DFT results

[RPBE//rev-vdW-DF2] TiI4* on Al-terminated Al3Ti(110) precovered by C2H5* at 5.7 nm⁻², cell cross-section 1.4 nm^2 (remark: the same calculation in rev-vdW-DF2 missed its lab check on clean surfaces): surface binding energy of the adsorbate, E_b (negative if bound) = 0.30 eV
[DFT-HSE06] quartz (silicon(IV) oxide) (P3_221), complex of the Cu interstitial and a Sn-for-Si substitution, charge +2, spin 1/2, about C1 symmetry, nucleus: O with 2 Si at 1.65 to 1.67 Å and 1 Cu at 2.22 Å, 2.22 Å from the atom with the most spin (remark: the sign means little, as η is near 1): electric quadrupole interaction constant eQV_zz/h of O-17 = -4.60 MHz, asymmetry of the EFG tensor = 0.95
[HSE06 on r2SCAN geometries] amorphous oxide with a metal composition of In:Ga:Zn = 2:3:1, In atom (bonded to 5 O at 2.07 to 2.17 Å) (the lower in coupling of 2 such), quenched structure 5, no defects (remark: such values missed their lab check, which had only other elements; a learned potential made the glass; the sign means little, as η is near 1): ¹¹⁵In quadrupole coupling C_Q (eQV_zz/h) = -154 MHz
[DFT-r2SCAN] La substituted at the Zr position in non-crystalline Ni50Zr50, site-averaged (remark: not checked against measurements; a learned potential made the glass; only 2 sites gave a value): ΔE_sub, reference: bulk La, bulk Zr = 0.92 eV
[ωB97X-D3(BJ)] the transition state of the gas-phase protolysis Ta(OH)F4 + H2O → Ta(OH)2F3 + HF, singlet path: H-F distance (forming bond) = 0.95 Å, Mayer bond order between the bond-forming H and F atoms = 0.87
[HSE06 on r2SCAN geometries] a-In-Ga-O (cation ratio In:Ga = 2:1), O atom (bonded to 2 In and 1 Ga at 1.80 to 2.20 Å), quenched structure 4, no defects (remark: such values missed their lab check; a learned potential made the glass): ¹⁷O quadrupolar coupling constant C_Q = 4.63 MHz
[r2SCAN molecular dynamics] initially clean amorphous HfO2 in which O is replaced by 2 F, 0.8 per square nanometre, recoil ejection of Hf from the surface, outward kick perpendicular to the surface on the Hf atom (5 Hf-O plus 1 Hf-F surface bonds, 1.08 Å below the top atom), 1.19 nm² supercell at 0 K (remark: not checked against measurements; may be off, as the trajectory didn't conserve energy well; it passes close to another atom; a learned potential made the glass; from the kinematics of one elastic head-on hit from behind, so not a sputtering threshold): He ion energy required to give the threshold recoil in a head-on elastic collision = 222 eV, Ne ion energy required to give the threshold recoil in a head-on elastic collision = 52.3 eV, Ar ion energy required to give the threshold recoil in a head-on elastic collision = 31.9 eV, Kr ion energy required to give the threshold recoil in a head-on elastic collision = 21.9 eV, Xe ion energy required to give the threshold recoil in a head-on elastic collision = 19.5 eV, electron energy E_e required to produce the threshold recoil in a head-on elastic collision = 848 keV
[r2SCAN+rVV10] otherwise H-covered Ge(001)-2×1, reaction SiH2Br2(g) → SiH2Br* + Br* (dissociative adsorption) at the two atoms of one dimer (bare Ge and bare Ge), 2.56 nm² cell: zero-point vibrational energy (ZPVE) correction to the barrier height, measured from the adsorbed state = -0.01 eV, ZPE contribution to the saddle-point energy relative to the separated reactants = 0.00 eV, ZPE(adsorbed state before reaction) − ZPE(separated reactants) = 0.01 eV, change in the product's energy relative to the separated reactants on including ZPE = 0.01 eV
[TASK on r2SCAN geometries] GaAlAs2 (space group P-4m2) with 12.5% of the Ga atoms replaced by Mg (1.4×10²¹ cm⁻³), chemically ordered alloy, periodic neutral impurities, r2SCAN lattice of the undoped host, spin-orbit coupling neglected (remark: not checked against measurements): hole–dopant scattering potential (rms matrix element × cell volume) for states 0.78 Å⁻¹ apart and 0.23 eV from the band edge = 53 eV Å³
[RPBE//rev-vdW-DF2] the reaction MoOBr* → MoBr* + O* on Mo/N-terminated β-Mo2N(001): intrinsic activation energy of the surface step, from the adsorbed reactant = 1.69 eV
[r2SCAN+rVV10] pristine GaN(10-10), surface N atom (bonded to 3 Ga, and to Ge of the adsorbate; level with the adsorbate-free surface's top heavy atom) beside reacted GeH4 (split into GeH3 (on N) and H (on Ga)), at a coverage of 1.01/nm² (remark: other products may be lower): shortest N–Ga bond length = 1.96 Å, distance from N to its farthest bonded Ga neighbor = 2.01 Å, surface–adsorbate N–Ge bond length = 1.86 Å
[rev-vdW-DF2] the reaction Ir(EtCp)(CO)2* → Ir(CO)2* + (EtCp)* on Ir(111) precovered with 5.6 NH per nm², 1.61 nm² cell (remark: this method missed its lab check on clean surfaces' barriers; the layer has a lower arrangement that the search missed; the barrier may be too high, as the path starts above the reactants' lowest state; the layer rearranges into a higher form than its reference, and a lower one may exist; the search may have missed a lower arrangement of the layer; no saddle, and the path may rise further): highest energy on the proposed pathway, relative to the vapor-phase reactant = -1.88 eV
[DFT (LDA)] rocksalt-structured GaN with 2.08% of its cation sites taken by Li and 4.17% by Si, fully relaxed, single Ga45Si2LiN48 SQS (remark: not checked against measurements): a-axis lattice parameter = 4.172 Å
[HISS] In vacancy in the interface region of HfO2 on In-terminated InAs(001), 3.5 Å into the InAs from interface 2, the lower cation-terminated (001) face of InAs against HfO2, at a site bonded to 4 As, Fermi level at the VBM of InAs, against tetragonal In (remark: one site in one model; a hybrid's energy for a metal is a doubtful reference; not checked against measurements): defect formation energy in charge state 0 = 3.34 eV, defect formation energy in charge state -2 = 4.79 eV
[DFT-r2SCAN] 3C-carborundum, S-for-C substitution, q = +1, 1 unpaired spin (remark: sensitive to a small gap between the defect's levels): S–Si bond-stretching force constant (4 nearest Si neighbours) = 7.4 eV/Å²
[HSE06+D3(BJ) + transition-state theory with a kT/h prefactor] O vacancy near the a-Al2O3/monolayer-WSe2 interface, 1.7 Å into the amorphous Al2O3 from interface 1, total charge +2, reaction: H in the O vacancy + H on a nearby anion → the vacancy + H2 (remark: one path at one site in one model; may include a change elsewhere in the stack; a higher saddle may be missing; more than one step, with one saddle converged; the reactants have a lower arrangement; not checked against measurements): lg(k_f/s⁻¹), ZPE-corrected, at 125 °C = -1.6, lg(k_f/s⁻¹), ZPE-corrected, at 400 °C = 4.6
[PBEsol with a finer k-mesh on r2SCAN+rVV10 geometries] Ru/o-Hf0.5Zr0.5O2/Ru stack in short circuit ((111)-oriented Pca2_1 film, (0001)-oriented metal), film of 6 cation layers, cation-ordered alloy, lattice-matched hcp Ru, sharp interfaces and one domain, cubic fluorite as the P = 0 reference, first metal plane of the top electrode made of Pt, P up, toward the top interface (remark: the same calculation in HSE06 missed its lab check): conduction-band offset from the electrode Fermi level (P away from the interface) = 1.56 eV, φ_Bn at the interface where P points from the film into the electrode = 1.84 eV, Φ_p (P pointing away from the interface) = 2.46 eV, Φ_p (P pointing toward the interface) = 2.18 eV
[PBEsol on HSE06 geometries] HfZrO4 (Pc), Ta on Hf's site next to a vacancy of O, polar orthorhombic phase, Hf and Zr in alternate (001) planes, charge 0, spin 1/2, on the O site with 2 Hf and 2 Zr at a mean 2.19 Å, about C1 symmetry, nucleus: Zr with 6 O at 2.07 to 2.36 Å, 3.27 Å from the atom with the most spin (remark: hardly checked against measurements for such a metal; the isotropic part lacks core polarization): ⁹¹Zr dipolar hyperfine term T (A∥ = a_iso + 2T) = -3.27 MHz
[DFT-r2SCAN] a-Ga-Zn-O (cation ratio Ga:Zn = 1:2), Zn atom (bonded to 4 O at 1.94 to 2.13 Å), quenched structure 7, no defects (remark: such values missed their lab check; a learned potential made the glass): ⁶⁷Zn quadrupolar coupling constant C_Q = 32.5 MHz, asymmetry η_Q of the quadrupole coupling tensor = 0.64
[DFT-r2SCAN] amorphous Ga-Zn oxide (Ga:Zn = 1:5), O atom (bonded to 4 Zn; 3.74 Å from the defect) (the lower in shift of 2 such) at an O vacancy (charge 0; the missing O was bonded to 4 Zn; nearest metals Zn at 1.5 Å, Zn at 1.5 Å, Zn at 1.9 Å, Zn at 2.4 Å and Zn at 3.4 Å) (remark: not checked against measurements; a learned potential made the glass; with the core hole its sign may differ): initial-state O 1s core-level shift (CLS) from the mean O binding energy in the defect-free film = -0.04 eV, initial-state oxygen 1s core-electron binding energy minus that of the same atom without the defect = -0.05 eV
[PBEsol ΔSCF on r2SCAN+rVV10 geometries] bare Ta(110), surface Ta atom (bonded to 10 Ta, and to 5 C of the adsorbate; level with the adsorbate-free surface's top heavy atom) beside intact adsorbed HfCp(NMe2)3, coverage 0.81 per nm² (remark: its lab check passed, but had no case like this; partly dissociated, with a bond stretched by over 18%): Ta 4f7/2 core-level binding energy relative to E_F (calibrated against one experimental peak) = 22.08 eV, XPS chemical shift of Ta 4f7/2 from the substrate component = 0.52 eV
[harmonic transition-state theory on optB88-vdW//rev-vdW-DF2] reaction Al(N(CH3)2)(iPr-amd)* → Al(iPr-amd)* + N(CH3)2* on Al/Cu-terminated θ-CuAl2(101), iPr-amd: N,N'-diisopropylacetamidinate (remark: the same calculation in rev-vdW-DF2 missed its lab check on barriers): log10 of the forward rate coefficient in s⁻¹ at 200 °C = 5.8, log10 of the forward rate coefficient in s⁻¹ at 300 °C = 7.2, log10 of the forward rate coefficient in s⁻¹ at 400 °C = 8.2, log10 of the reverse reaction rate per site in s⁻¹ at unit coverages and 300 °C = 11.0
[r2SCAN ΔSCF on r2SCAN+rVV10 geometries] pristine TiN(100), C atom (bonded to 3 H and Zn; one of 2 alike) of intact adsorbed ZnMe2, at a coverage of 0.86/nm² (remark: not checked against measurements; the hole is probably overscreened in this small cell): ΔBE(C 1s) + Φ(adsorbate-free surface), relative to C coordinated to 3 H and one Zn in gaseous ZnMe2 = -2.38 eV, final-state (screening) part of the C 1s shift (relative to C bonded to 3 H and Zn in gaseous ZnMe2, after adding the adsorbate-free surface's work function) = -2.27 eV
[PBEsol on r2SCAN geometries] a-HfO2/a-SiO2 MIM structure (TiN(001) electrodes, added O dose of 1.7 × 10¹⁴ atoms/cm²), O vacancy (4.1 Å into the amorphous SiO2 from the electrode's outer plane; nearest its centre are Si at 1.3 Å, Si at 1.5 Å and O at 2.4 Å) in a stack (remark: atoms' shifts narrowly missed their lab check; one small model of the interface; the stack has a lower, rebuilt form): defect-induced O 1s BE shift in the initial-state approximation (one atom, 2.8 Å from the defect center) = -0.11 eV, defect-induced Si 2p BE shift in the initial-state approximation (one atom, 3.3 Å from the defect center) = -0.15 eV, change in Si 2p binding energy on introducing the defect (initial-state model, single atom, lower in value of 2 kinds of site 3.7 Å from the defect centre) = -0.01 eV, initial-state contribution to the defect-induced Si 2p binding-energy shift ΔE_B of an individual atom 3.7 Å from the defect center (algebraically higher of 2 distinct shifts at that distance) = 0.07 eV, initial-state contribution to the defect-induced O 1s binding-energy shift ΔE_B, averaged over 2 atoms at a distance of 4.0 Å from the defect center = -0.07 eV, defect-induced O 1s BE shift in the initial-state approximation (one atom, 4.1 Å from the defect center) = 0.01 eV